Simulation summary

hydroxylated w-ZnO(0001) with a bridging OH coverage of 5.6 nm⁻², Br atom (in Br3Sn; bonded to Sn, and to Zn of the surface; one of 2 alike) of the adsorbed product of the step O-H* + SnBr4 → O-SnBr3* + HBr, adsorbed at a surface density of 0.92 × 10¹⁴ per cm²; PBEsol ΔSCF on r2SCAN+rVV10 geometries (remark: not checked against measurements; the slab has an unscreened polarization field; the product may have lower forms); core-level Br 3d5/2 binding-energy shift (relative to Br bonded to Sn in gaseous SnBr4) -4.05 eV
splitting of the Ti–N bond of Ti(OH)3-NHTi(OH)3 (a molecular model of the oxidised surface of titanium nitride) on reaction with H3PO4 in water, 3 additional explicit water molecules, 1 M etchant, pathway in which the metal first binds the incoming group; r2SCAN-D4/SMD//B3LYP-D4 (remark: this method missed its lab check; rough, as its top isn't a saddle; the metal has fewer neighbors than in many solids, so may react far more easily than its film; the metal may hold too few waters; ωB97M-V's barriers on metals are below measured ones; forms with a further bridge, which can be much lower, were left out); Gibbs energy barrier at 25 °C (largest rise from the reactants or any minimum reached first) 48.0 kJ/mol; log10 of the Eyring rate per bond in s⁻¹ (25 °C, 1 mol/L of etchant) 4.4
TaCl5 adsorbed on the Al-terminated Al3Ta(110) surface pre-covered by 17.2 H nm⁻², in-plane cell area 1.4 nm²; r2SCAN+rVV10//rev-vdW-DF2 (remark: the same calculation in rev-vdW-DF2 missed its lab check on clean surfaces; the surface itself rearranges; it may split as it lands; the search may have missed a lower arrangement of the layer; may include a further rebuilding of the surface); adsorption energy (negative if bound) -1.81 eV
ordered Mg0.25Zn0.75Se [P-43m], substitutional P impurity at the Zn site (P_Zn), ordered compound, μi set to the pure elements; r2SCAN with HSE06 band edges (remark: not checked against measurements); formation energy with Fermi level in mid gap 3.56 eV; most stable charge with Fermi level in mid gap 1 e
reaction Co(tmeda)Cl2* → Co(CH3N(CH2)CH2CH2N(CH3)CH3)Cl2* + H* on Co/Si-terminated CoSi(100) precovered with 10.2 H per nm², 1.56 nm² cell, tmeda: tetramethylethylenediamine; harmonic transition-state theory on RPBE//rev-vdW-DF2 (remark: may be too fast, as any rise to the separated fragments isn't counted); log10 of the reaction probability per collision from the gas (300 °C, if the layer doesn't block it) -35.4
amorphous Ga-Zn oxide (Ga:Zn = 2:1), O atom (bonded to 2 Ga and 1 Zn; 3.95 Å from the defect) at interstitial H (charge -1; as a hydroxyl; nearest metals Zn at 2.3 Å, Ga at 2.4 Å, Zn at 2.9 Å, Ga at 2.9 Å and Ga at 3.1 Å); r²SCAN (remark: such values missed their lab check; a learned potential made the glass; metals trap two of the electrons; includes a lasting rearrangement of the glass); quadrupole coupling C_Q of ¹⁷O 5.81 MHz; field-gradient asymmetry η 0.83
an O vacancy with added N near the interface of amorphous Al2O3 on amorphous InGaZnO4, 0.7 Å into the amorphous InGaZnO4 from interface 2; HSE (remark: one site in one model; a metastable level; the glass itself may hold the carrier; the passivant doesn't stay bonded at the defect; includes a wider rearrangement of the stack; an unsure charge correction; this method missed its lab check); transition level above valence band of amorphous InGaZnO4 (+4/+3) 2.55 eV
glassy SiO_x at x = 1.75 (Si40O70 structural model), one NH3 molecule, lowest-energy interstitial site of one cell, centre 2.4 Å from the nearest pristine host atom, shortest contact with the host N···Si 2.04 Å; rev-vdW-DF2 on r2SCAN+rVV10 geometries (remark: not checked against measurements; the glass is a bond-switching model); solution energy (from the free gas, negative if bound) -0.70 eV
carborundum (SiC) [F-43m], interstitial He at the Si core of the 90° Shockley partial, Burgers vector 1/6⟨112⟩, line along ⟨110⟩, glide plane (111), core structure: glide set, with the double-period reconstruction, one defect per 12.3 Å of line; HSE06 on r2SCAN geometries (remark: not checked against measurements); most stable charge state (at the core, Fermi level at mid-gap) 0.00 e; most stable charge state (in the bulk, Fermi level at mid-gap) 0.00 e
bixbyite diindium trioxide [Ia-3], substitutional Ti impurity at the In site complexed with an In monovacancy (Ti_In–V_In), 6-fold O-coordinated In site (mean distance 2.18 Å) and 6-fold O-coordinated In site (mean distance 2.19 Å), total magnetic moment 1 μB for q = -1 and 0 μB for q = -2, metastable configuration for q = -1; HSE (remark: one charge is never the lowest (negative U); the carrier changes its orbital on the way; the host also self-traps holes; from an extrapolated curve; such barriers missed their lab check, and real ones can be far lower); classical capture barrier from the configuration-coordinate curves (hole capture at charge -2) 0.07 eV
fluorinated β-Ga2O3(010), with 11.6 F per nm², ligand transfer F* + CH3COCl → Cl* + CH3COF, which hands Cl to a top Ga atom (originally bonded to 3 F and 2 O), 1.37 nm² cell; r2SCAN+rVV10 (remark: the ligand ends on another atom; the surface is metastable, as it has a lower form); Cl-Ga distance in the product between the atoms that were meant to bond 3.57 Å
gas-phase dissociative electron attachment e⁻ + Sc(SiMe3)Cl2 → Sc(SiMe3)Cl⁻ + Cl; CCSD(T)//ωB97X-D3(BJ) (remark: not checked against measurements; a ground state's spin is unsure); thermochemical threshold energy at 0 K 4.08 eV